Calculated properties

crystal, space group, system, method, calculated band gap [eV]
half-Heusler SnPdHf, F-43m, -, HSE06, 0.6
Al₆PAs₅, P-4m2, pressurized to 2 GPa, evGW0@r²SCAN, 2.0
LaAgO₂, R-3m, -, DSH, 5.1
Ba2LuO3Cl, P4/nmm, -, DD-RSH-CAM, 6.4
SeOF₂, P2₁/m, pressurized to 1 GPa, r²SCAN+D4, 4.4
SrPtGa3, I4mm, -, HSE06, 0.0
Ti₄C, I4₁/amd, cell parameters taken from V₄C, vdW-DF3-opt2, 0.0
In₃NAs₂, P3m1, +1.5% uniaxial strain parallel to [0001], HSE06, 0.0
AlGaPAs, R3m, cell parameters taken from InAlPAs, LDA, 0.6
Zn₆Pt₄ScY, Immm, -, HSEsol, 0.0
CaCo₂SiSn, I4mm, -, HSE06, 0.0
HgZn2Te3, P3m1, -, RS-DDH, 0.9
RhAgCaH₆, F-43m, -, HSE06, 3.3
GaIn₃YN₅, R3m, cell parameters taken from ScIn₃GaN₅, PBEsol, 0.5
In₂Te₅, I4/m, -, PBEsol, 0.7
Al₃GaLa, I4mm, -, HSE06, 0.0